DFT results

| Formula | Space group | Theory | Result |
|---|---|---|---|
| BeF$_{2}$H$_{6}$N$_{2}$ | P2$_{1}$/c | r2SCAN+rVV10 | shear modulus G 10.3 GPa; elastic modulus 27.2 GPa; ν 0.33; ρ 1.66 g/cm3; modulus of hydrostatic compression 24.2 GPa; A$_{U}$ 4.1 |
| BrCdHSe | C2/m | r2SCAN+rVV10 | H–Se nearest-neighbor distance 1.47 Å; Cd–Br nearest-neighbor distance 2.61 Å |